First-principles data

initially clean Mo(100) surface with N at a coverage of 5.1 × 10¹⁴ cm⁻², recoil ejection of Mo from the surface, θ = 0° kick along the outward normal to Mo, 7.589 eV, anchored by 9 Mo-Mo and 2 Mo-N bonds, 0.44 Å below the highest atom, 0.79 nm² cell, 0 K, single trajectory
functional: r2SCAN molecular dynamics
height gained by the molybdenum atom after 188.15 fs: 3.50 Å
height gained by the molybdenum atom after 261.13 fs: 4.01 Å